First-principles data

r²SCAN predicts that KLiMg11O10F4 (No. 164) has a shear modulus μ of 67 GPa and a Young's modulus E of 166 GPa.
r²SCAN+rVV10 gives ordered PtAs0.5P1.5 (No. 148) a K0 of 186 GPa.
r²SCAN predicts that La2NS (No. 227) has a K0 of 102 GPa.
r²SCAN gives RuRh5Pd4Al8Ge2 (No. 119) a calculated VBM–CBM gap of 0.0 eV.